| Crystal | Symmetry | System | Functional | ξ0 (clean limit, r2SCAN + any SOC correction) [nm] | Superconducting gap variation across the Fermi surface (r2SCAN, SOC-corrected where applicable) [%] | Electron–phonon coupling constant times mean square phonon energy (r2SCAN, including any spin–orbit correction) [meV²] |
|---|---|---|---|---|---|---|
| Sn2TlAsTe2 | P-3m1, no. 164 | spin-orbit: if heavy | Eliashberg theory (on r2SCAN's linear response, with PBEsol's spin-orbit correction) | 80 | 18 | 91 |